Simulation summary

Calculations on ordered Ba1.5Ca0.5SrFeO6 (No. 81) with MS-PBEl (remark: doubtful: it includes the strain energy of another functional's geometry) yield an energy of mixing from Ba2SrFeO6 and Ca2SrFeO6 in the I4/m structure of 22.27 meV/atom.